DFT results

crystal & symmetry & system & expt. & method & remark & result \\
\hline
Ca2PtNi3P4 & P-4m2 & - & - & PET-OMat-S (machine-learned potential) & - & V/N 15.2 Å³ per atom \\
Sb2O3 & P2_1/m & at a pressure of 4 GPa & - & r2SCAN+D3(BJ) & doubtful & hole effective mass mh* harmonically averaged over directions 0.929 m₀ \\
Li4HF3 & Pm-3m & uniaxial strain ε = +1.5% along [111] & - & HSE06 & - & V/N 8.2 Å³ per atom \\
MnCo3Pd & Imm2 & -1.2% biaxial strain in the (010) plane & - & MACE-MPA-0 (machine-learned potential) & - & V/N 12.2 Å³ per atom \\
W4GaTe4Se4 & F-43m & - & - & SevenNet-0 (machine-learned potential) & without LO-TO splitting & ω_max(Γ) 265 cm^-1 \\
TaGeW2Si2 & Amm2 & - & - & PET-OMAD-S (machine-learned potential) & without LO-TO splitting & ω_max(Γ) 404 cm^-1 \\
ordered GeS0.4Se1.6 & C2/m & - & - & r2SCAN+rVV10 & - & density 5.230 g/cm^3; average nearest-neighbor distance 2.494 Å; length of lattice vector a 13.74 Å; unit-cell edge length b 3.565 Å; c-axis length 13.73 Å; ∠(a, c) of the conventional cell 90.51 degrees \\
RuFe3Ga4 & P4/mmm & - & - & PET-OMat-S (machine-learned potential) & - & minimum optical phonon frequency ω_min at the Γ point (imaginary modes negative) 66.50 cm^-1 \\
ordered SnS1.5Se0.5 & P3m1 & - & - & r2SCAN+rVV10 & - & me* 0.37 m₀ \\
V3Pd2Pt & P4/mmm & +2.4% uniaxial strain along [110] & - & HSE06 & - & V/N 13.8 Å³ per atom \\
SrPdSb & P6_3/mmc & - & - & PBEsol & - & formation energy per atom -0.88 eV per atom \\
γ-MoNi3 & - & - & a = 5.06 Å (oP8, on the paper's own axes) & r2SCAN & - & length of lattice vector a 4.198 Å; unit-cell edge length b 4.977 Å; c-axis length 4.419 Å; density 9.785 g/cm^3; average nearest-neighbor distance 2.482 Å; shortest Mo–X distance (X in the first shell) 2.489 Å \\
CdAl2O4 & Imma & - & - & PBEsol & - & hole effective mass mh* harmonically averaged over directions 1.117 m₀ \\
C16H4F6P2S2 & P-1 & - & - & SevenNet-0+D3(BJ) (machine-learned potential) & - & formation energy per atom -0.27 eV per atom \\
MgAg5 & P-62m & - & - & HSE06 & doubtful: it includes the strain energy of another functional's geometry & formation energy per atom -0.10 eV per atom \\
CuGa2PS2 & I-4m2 & uniaxial strain ε = +1.5% along [001] & - & sX-LDA & - & calculated energy gap 1.55 eV \\
Cu2Pb2PBi3 & C2 & - & - & PET-MAD-S 1.6 (machine-learned potential) & - & V/N 29.8 Å³ per atom \\
CeIrCoSi2 & I-4m2 & - & - & MACE-MPA-0 (machine-learned potential) & - & V/N 16.3 Å³ per atom \\
Y3GaAl3P7 & R3m & in the unit cell of In3GaAl3P7 & - & HSE06 & - & calculated Eg^dir 1.899 eV \\
Co3Pt2Ni3 & R-3m & - & - & EAM (force field) & - & elastic constant C44 47.98 GPa; VRH Poisson's ratio 0.389; vL (polycrystal) 4.613 km/s; vt (polycrystal) 1.966 km/s; θD from the mean sound velocity 293.1 K \\
ordered Cs0.5K0.5IO3 & Pm & biaxially strained by -0.75% in the (001) plane & - & MACE-MPA-0+D3(BJ) (machine-learned potential) & - & V/N 19.2 Å³ per atom \\
CdClI & P2/m & - & - & rev-vdW-DF2 & - & E − E(C2/m ordering) 4.033 meV atom⁻¹ \\
C12H10Cl2HgN2O4 & P-1 & -4.5% (001) biaxial strain, out-of-plane dimension fixed & - & rVV10 & doubtful & hole effective mass mh* harmonically averaged over directions 2.727 m₀ \\
Ba3ZrTi2O9 & Amm2 & +0.5% biaxial strain in the (001) plane & - & PBEsol & - & me* 0.68 m₀ \\